Calculated properties

At the LDA level, TaZnBi (I4/mmm) shows an average DOS within approximately ±0.2 eV of the Fermi level of 0.315 states/eV per atom.

According to r²SCAN, ZrNiAs (P6_3/mmc) has an average DOS within approximately ±0.2 eV of the Fermi level of 0.576 states/eV per atom, a VRH shear modulus G of 79.11 GPa, an aggregate Young's modulus Y (VRH) of 204.3 GPa, a C11 of 305.4 GPa, a C12 of 167.0 GPa and a C13 of 88.77 GPa.

According to LDA (VWN), WB2 (R-3m) has an average DOS within approximately ±0.2 eV of the Fermi level of 0.299 states/eV per atom.

At the HISS level, Ba2Au (I4/mmm) shows an average DOS within approximately ±0.2 eV of the Fermi level of 0.793 states/eV per atom and an average Fermi velocity of 4.753 10⁵ m/s.

At the GGA-PBEsol level, MoB3 (R-3m) ((0001) in-plane biaxial strain of +2.4%, no out-of-plane cell relaxation) shows an average DOS within approximately ±0.2 eV of the Fermi level of 0.123 states/eV per atom, a strain energy per atom of 22.47 meV/atom and a mean in-plane stress σ_∥ (positive = tensile) of 15.75 GPa.

At the r2SCAN+rVV10 level, CuAg3In2 (P2/m) shows an average DOS within approximately ±0.2 eV of the Fermi level of 0.283 states/eV per atom.

According to GGA-PBEsol, MgTaSb (P4/nmm) (fixed MgHfSb cell) has an average DOS within approximately ±0.2 eV of the Fermi level of 0.812 states/eV per atom, a direction-averaged ω_p of 3.263 eV, an unscreened plasma energy in the basal plane of 3.774 eV, a c-axis Drude plasma frequency of 1.856 eV, a direction-averaged ρλ of 14.83 10⁻¹⁶ Ω m² and an ab-plane ρ × λ of 11.36 10⁻¹⁶ Ω m².

According to rSCAN, AgSeF6 (Fm-3m) has an average DOS within approximately ±0.2 eV of the Fermi level of 0.154 states/eV per atom.

At the r²SCAN level, CoCuSn2 (P-3m1) shows an average DOS within approximately ±0.2 eV of the Fermi level of 0.593 states/eV per atom, an average Fermi velocity of 5.827 10⁵ m/s, a direction-averaged ω_p of 5.976 eV, an unscreened plasma energy in the basal plane of 6.702 eV, a c-axis Drude plasma frequency of 4.158 eV and a direction-averaged ρλ of 9.312 10⁻¹⁶ Ω m².

According to GGA-PBEsol, BaZn3Si (R3m) (fixed BaAu3Si cell) (remark: doubtful) has an average DOS within approximately ±0.2 eV of the Fermi level of 0.591 states/eV per atom.

At the HSE12+SOC level, Ba2IrO4 (I4/mmm) (+0.5% biaxial strain parallel to (110)) shows an average DOS within approximately ±0.2 eV of the Fermi level of 0.162 states/eV per atom, a strain energy per atom of 0.524 meV/atom and a mean in-plane stress σ_∥ (positive = tensile) of 1.076 GPa.

At the optB86b-vdW level, In4AlP4Bi (Imm2) shows an average DOS within approximately ±0.2 eV of the Fermi level of 0.069 states/eV per atom.